Simulation summary

reaction ZrCp2Cl2* + AlCl3* → ZrCp2Cl* + AlCl4* on Al-terminated D023-ZrAl3(110) / r2SCAN+rVV10//rev-vdW-DF2 (remark: the same calculation in rev-vdW-DF2 missed its lab check; a lower minimum lies just before the saddle; only an estimate, as no saddle converged; further bonds break past the saddle) / E$_{act}$ vs. separately adsorbed reactants: 0.44 eV